compound; symmetry; theory; result
Ca4Bi2Te; I-42d; r²SCAN+rVV10; "electrons per atom (filled shells, Te 5p) 5.3; band centre from the valence band top (filled shells, Te 5p) -3.09 eV"
OsFeSrO6; P312; r²SCAN+U; "electrons per atom (filled shells, Fe 3d) 5.6; band centre from the Fermi level (filled shells, Fe 3d) -6.37 eV; electrons per atom (filled shells, Os 5d) 4.8; band centre from the Fermi level (filled shells, Os 5d) -6.31 eV; electrons per atom (filled shells, O 2p) 4.9; band centre from the Fermi level (filled shells, O 2p) -3.77 eV"
CuPtHf; Cmcm; r²SCAN; "electrons per atom (filled shells, Hf 5d) 3.0; band centre from the Fermi level (filled shells, Hf 5d) -3.09 eV; electrons per atom (filled shells, Pt 5d) 8.9; band centre from the Fermi level (filled shells, Pt 5d) -4.35 eV; electrons per atom (filled shells, Cu 3d) 9.7; band centre from the Fermi level (filled shells, Cu 3d) -2.97 eV"
Ga2Rh2CoMnTi2; P-4m2; r²SCAN; "electrons per atom (filled shells, Rh 4d) 8.3; band centre from the Fermi level (filled shells, Rh 4d) -3.33 eV; electrons per atom (filled shells, Ga 4s) 1.2; band centre from the Fermi level (filled shells, Ga 4s) -7.68 eV; electrons per atom (filled shells, Ga 4p) 2.7; band centre from the Fermi level (filled shells, Ga 4p) -3.59 eV"
BiLa6P2Te3; C2/m; r²SCAN+rVV10; "electrons per atom (filled shells, La 5d) 2.1; electrons per atom (filled shells, La 4f) 0.2; band centre from the Fermi level (filled shells, La 4f) -2.18 eV; electrons per atom (filled shells, Bi 6s) 1.5; band centre from the Fermi level (filled shells, Bi 6s) -10.75 eV; electrons per atom (filled shells, Bi 6p) 3.6"
BaRhIn; P21/c; r²SCAN; "electrons per atom (filled shells, Ba 5p) 5.9; band centre from the Fermi level (filled shells, Ba 5p) -13.73 eV; electrons per atom (filled shells, Rh 4d) 8.7; band centre from the Fermi level (filled shells, Rh 4d) -1.86 eV; electrons per atom (filled shells, In 5s) 1.5; band centre from the Fermi level (filled shells, In 5s) -5.51 eV"
CeCsSiSe4; P212121; r²SCAN+rVV10; "electrons per atom (filled shells, Cs 5p) 6.0; band centre from the valence band top (filled shells, Cs 5p) -8.84 eV; electrons per atom (filled shells, Ce 5d) 1.7; electrons per atom (filled shells, Ce 4f) 1.2; band centre from the valence band top (filled shells, Ce 4f) -0.25 eV; electrons per atom (filled shells, Si 3p) 2.3"
Sn4Rh2Sm; Pnma; r²SCAN; "electrons per atom (filled shells, Sm 5d) 2.4; band centre from the Fermi level (filled shells, Sm 5d) -2.88 eV; electrons per atom (filled shells, Rh 4d) 8.5; band centre from the Fermi level (filled shells, Rh 4d) -2.80 eV; electrons per atom (filled shells, Sn 5s) 1.4; band centre from the Fermi level (filled shells, Sn 5s) -7.90 eV"
Ba2AgSb; Amm2; r²SCAN+rVV10; "electrons per atom (filled shells, Ba 5p) 6.0; band centre from the Fermi level (filled shells, Ba 5p) -13.87 eV; electrons per atom (filled shells, Ag 4d) 9.9; band centre from the Fermi level (filled shells, Ag 4d) -4.48 eV; electrons per atom (filled shells, Sb 5s) 1.8; band centre from the Fermi level (filled shells, Sb 5s) -8.51 eV"
C14H10N2OS; Pc; r²SCAN+rVV10; "electrons per atom (filled shells, N 2p) 3.5; band centre from the valence band top (filled shells, N 2p) -4.07 eV; electrons per atom (filled shells, S 3p) 3.9; band centre from the valence band top (filled shells, S 3p) -3.47 eV"
EuYSi4N7; P63mc; r²SCAN; "electrons per atom (filled shells, Si 3p) 1.1; band centre from the valence band top (filled shells, Si 3p) -7.40 eV; electrons per atom (filled shells, N 2p) 4.4; band centre from the valence band top (filled shells, N 2p) -5.72 eV"
C7H9NO3; P21/c; r²SCAN+rVV10; "electrons per atom (filled shells, N 2p) 4.2; band centre from the valence band top (filled shells, N 2p) -7.49 eV"